First-principles data

W2MoO9 in Cmmm, -3% biaxial strain in the (001) plane
functional: PET-OMat-S (machine-learned potential)
volume: 14.6 Å³ per atom

YGaSc2Al2N6 in #5, under 4 GPa pressure
functional: GGA-PBEsol
mean electron effective mass: 0.39 electron masses

Rb2TeBrF6 in Fm-3m
functional: r²SCAN
density of states within about 0.2 eV of the Fermi level: 0.388 states/eV per atom

hcp Al
functional: GGA-PBE
density of states within about 0.2 eV of the Fermi level: 0.424 states/eV per atom
mean Fermi velocity: 14.66 10⁵ m/s
shear modulus (Hill average): 22.94 GPa
Young's modulus (Hill average): 62.53 GPa
elastic constant C11: 119.0 GPa
elastic constant C12: 56.87 GPa
measured: Al (Fm-3m): Young's modulus = 68.9 GPa (wire); Al (fcc, Fm-3m): shear modulus = 26 GPa

TaC in #189
functional: PW91
theoretical band gap: 0.00 eV

PtTe2, sheet, +1% biaxial strain in its plane
functional: GGA-PBEsol
electron affinity: 4.08 eV

HfCu2Al in #99, keeping the TiCu2Al lattice
functional: GGA-PBE
remark: without LO-TO splitting
highest zone-center phonon frequency: 321 cm⁻¹

Mg2Co3Ni3C2 in #99
functional: MACE-MPA-0 (machine-learned potential)
formation energy: -0.12 eV per atom

V3Co4NiSi4 in #6, (001) biaxial strain, ε = -1.6%
functional: PET-OMat-S (machine-learned potential)
volume: 11.7 Å³ per atom

Ta2O5 in #65, (001) biaxial strain, ε = +1.6%
functional: MACE-MPA-0+D3(BJ) (machine-learned potential)
energy relative to the unstrained cell: 11.22 meV/atom
mean in-plane stress, positive in tension: 7.716 GPa

Ga2AlN3 in #44, -1% uniaxial deformation along [010]
functional: GGA-PBEsol
volume: 11.0 Å³ per atom

SnMoS4 in #11, (001) biaxial strain, ε = -1.5%
functional: PBE+D3(BJ)
longest distance from Mo to its first shell of neighbours: 2.885 Å
strain normal to the (001) plane: 1.177 %

AlB2-type HfB2 in P6/mmm, -3% uniaxial strain along [0001]
functional: r²SCAN
lowest optical phonon at the zone centre (negative if imaginary): 467.1 cm⁻¹

ZnGeN2 in R3m
functional: AM05
formation energy: -0.16 eV per atom

La3TiAl2O9 in #123
functional: GGA-PBE
density: 6.328 g/cm³
mean distance to the nearest neighbour: 2.073 Å
lattice constant a: 3.869 Å
lattice constant c: 11.62 Å
mean distance from the Ti site to its 6 nearest neighbours: 1.970 Å

Fe3MnPtNi in #156
functional: DFT-LDA
remark: doubtful
spin polarisation near the Fermi level: 7.91 %